Simulation summary

tetragonal Ta4N5 (I4/m, tetragonal), Co dopant on a Ta site by RPBE on r²SCAN geometries (remark: not checked against measurements) -> solution energy (against bulk Co and bulk Ta) 2.88 eV
WSi2 (I4/mmm), interstitial Li by RPBE on r²SCAN geometries (remark: not checked against measurements; may not be converged with the cell's size) -> solution energy (against bulk Li) 3.53 eV
amorphous HfO2, one Ne atom, at one cell's lowest site, centred 2.07 Å from the nearest atom of the undisturbed glass, closest contact Ne to O 2.30 Å by rev-vdW-DF2 on r²SCAN+rVV10 geometries (remark: not checked against measurements; a learned potential made the glass) -> solution energy (from the free gas, negative if bound) 0.89 eV
orthorhombic RhSi (rhodium monosilicide) (Pnma, orthorhombic), N bound to the Rh vacancy, 3 Si and 1 Rh around the N atom, energy to form the vacancy counted, N2 gas as the N source, removed Rh placed in a pure Rh reservoir by r2SCAN (remark: not checked against measurements) -> solution energy (without zero-point energy) 2.84 eV, solution energy (with zero-point energy) 2.87 eV